DFT results

| Formula | System | Functional | Remark | Result |
|---|---|---|---|---|
| pristine Ru(0001) | surface Ru atom (bonded to 9 Ru, and to 2 C and Mo of the adsorbate; 0.1 Å above the adsorbate-free surface's top heavy atom) beside intact adsorbed Mo(C6H6)2, coverage 0.99 per nm² | r²SCAN ΔSCF on r²SCAN+rVV10 geometries | its lab check passed, but had no case like this; partly dissociated, with a bond stretched by over 18%; at best metastable, as a reacted form is lower | Ru 3d5/2 binding energy (referenced to the Fermi level, calibrated to one measured line) 279.77 eV; Ru 3d5/2 core-level shift with respect to the substrate line -0.23 eV; initial-state Ru 3d5/2 chemical shift referenced to the substrate signal -0.19 eV; Ru 3d5/2 XPS shift due to final-state effects, measured from the substrate's own peak -0.04 eV |
| chlorinated rutile TiO2(110), with 2.6 terminal Cl and 2.6 bridging Cl per nm² | Ru atom (bonded to 4 O) of intact adsorbed RuO4, coverage 0.87 per nm² | HSE06 ΔSCF on r²SCAN+rVV10 geometries | its lab check passed, but had no case like this; its calibration, in a metal, may not carry over; less sure, as electrons probably drifted into a level that the hole pulls down; functionals disagree widely; less sure for a transition metal in a compound | EB(Ru 3d5/2) (adsorbate-free surface E_vac = 0, calibrated to one experimental line) 294.34 eV |
| uncovered, distorted (100) face of TaN in its cubic phase | Ru atom (bonded to 4 O, and to N of the surface) of intact adsorbed RuO4, coverage 0.65 per nm² | RPBE ΔSCF on r²SCAN+rVV10 geometries | its lab check passed, but had no case like this; the thin slab distorts; the surface is metastable, as it has a lower form; partly dissociated, with a bond stretched by over 18%; may be in another magnetic state; the slab is probably too thin, so it may be 0.4 eV off; its calibration, in a metal, may not carry over; a bond of the surface opens; less sure for a transition metal in a compound | Ru 3d5/2 binding energy (referenced to the Fermi level, calibrated to one measured line) 279.62 eV |
| pristine Mo(110) | Ru atom (bonded to 5 O, and to 2 Mo of the surface) of intact adsorbed Ru(acac)3, coverage 0.65 per nm² | RPBE ΔSCF on r²SCAN+rVV10 geometries | its lab check passed, but had no case like this; partly dissociated, with a bond stretched by over 18%; its calibration, in a metal, may not carry over; at best metastable, as a reacted form is lower; less sure for a transition metal in a compound | Ru 3d5/2 binding energy (referenced to the Fermi level, calibrated to one measured line) 280.22 eV |